Computed values

## ordered In$_{0.5}$Ga$_{0.5}$Se$_{0.5}$Te$_{0.5}$ (No. 187), Sn$_\text{Ga}$ defect, -0.5% biaxial strain in the (0001) plane (indexed on the ordered cell), 1 in 8
optB88-vdW results
remark: doubtful: the moment doesn't fit the electron count, so bands are partly filled on this k-mesh
total spin moment m$_{s}$ of the cell: 0.662 Bohr magnetons
max. atomic spin moment m$_{s}$: 0.111 Bohr magnetons

## Mg$_{3}$Sn (No. 194)
PET-OMat-S (machine-learned potential) results
formation enthalpy: -0.1 eV atom⁻¹

## rock-salt HfC (No. 225), (110)-oriented surface, d$_{slab}$ = 4.9 Å
SevenNet-l3i5 (machine-learned potential) results
E$_{surf}$: 3.3 J/m^2
experimental value: HfC (phase not stated): mean surface energy 1.825 J/m² (1773 K, multiphase equilibrium)

## rhombohedral Bi$_{2}$Se$_{3}$ (No. 166), P$_\text{Se}$ defect (3-fold site), doped with 16.7% phosphorus
PBE+D3(BJ) results
a: 4.088 Å
unit cell dimension c: 27.99 Å
average distance from the dopant site to its 3 nearest neighbors: 2.729 Å
lattice volume change on a per-atom basis: -4.175 %